Simulation summary

Task: estimate the r2SCAN result for olivine-type CaYGaO4 [#62] (at 600 K).
Answer: median free path (heat carriers) 31 nm, median speed (heat carriers) 3.4 km/s and median lifetime (heat carriers) 7.6 ps